Computed values

According to MVS, Al substituting for B (3-fold site) in YNiB4 (space group I4/mmm) (1 in 16) has a near-Fermi-level density of states (DOS, window half-width ≈ 0.4 eV) of 0.259 states/eV per atom.
According to DD-RSH-CAM, a neutral S vacancy (site 5 of 5) in Cd2Zn6S5Se3 (space group P3m1) (48-atom cell) has a calculated largest gap near E_F of 2.332 eV and a calculated E_gap (HOMO-LUMO) of 2.332 eV.
At the vdW-DF-cx level, a neutral Cu-on-Pb antisite (Cu_Pb) in CuPbAsO4 (space group P-1, triclinic) (supercell size: 28 atoms) shows a total spin moment m_s of the cell of 1 μ_B and a largest local magnetic moment (spin contribution) of 0.390 μ_B.
According to SCAN+rVV10, a (001)-oriented surface of RbTlAu2I4 (space group I222, orthorhombic) (t_film = 4.3 Å) (remark: doubtful: it includes the strain energy of another functional's geometry) has a surface formation energy of 0.15 J/m².
At the SCAN level, ordered Cd0.5Zn0.5SiAs2 (space group I-4, tetragonal) shows a calculated band gap of 1.21 eV.
According to PBEsol, As replacing In (As_In) in Cu3Au-type Ni3In (1/8 substitution) has a near-Fermi-level density of states (DOS, window half-width ≈ 0.4 eV) of 1.109 states/eV per atom, a spin polarization ratio near the Fermi energy of -20.62 %, a total spin moment m_s of the cell of 4.269 μ_B and a largest local magnetic moment (spin contribution) of 0.200 μ_B.
At the BEEF-vdW level, Co replacing Rh (Co_Rh) in CaYRh4Ge4 (space group Cmmm, orthorhombic) (1/12 substitution) shows a substitution energy E_sub of 0.87 eV.
At the PBEsol level, the (101) surface of BaScAs (space group P4/nmm) (7.9 Å film) shows a surface formation energy of 0.89 J/m².
According to PBEsol, vanadium replacing Ti in TiW2 (space group Fd-3m, cubic) (1/8 substitution) has a substitution energy E_sub of 1.08 eV.
At the PBEsol level, a (010)-oriented surface of IrCo5 (space group Cm, monoclinic) (t_film = 5.1 Å) shows a surface formation energy of 3.03 J/m².
At the HSE06 level, a (10-11)-oriented surface of Ba2SeH2 (space group P-3m1, trigonal) (t_film = 13.9 Å) shows an ionisation energy of 3.43 eV.
According to PBEsol, Pb4GeTe5 (space group I4, tetragonal) has a bulk elastic modulus of 42 GPa.